Calculated properties

With HSE06, we obtain for Ag4S3O3 (P1) (remark: doubtful: it includes the strain energy of another functional's geometry) an energy of mixing from Ag2O3 and Ag2S3 in the Fdd2 structure of 48.65 meV/atom.